First-principles data

Ge8Se7S (space group P-1), orbitals: Ge S Se by r2SCAN+rVV10 -> share of Ge s at the top of a free layer's filled states 21 %, share of Ge p at the top of a free layer's filled states 13 %, share of S s at the top of a free layer's filled states 0.00 %, share of S p at the top of a free layer's filled states 6 %, share of Se s at the top of a free layer's filled states 0.00 %, share of Se p at the top of a free layer's filled states 58 %